Task: estimate the DFT-PBEsol result for CrVZrN3 (P3m1, trigonal) (+0.75% biaxial strain in the (0001) plane).
Answer: strain perpendicular to the (0001) plane -0.611 %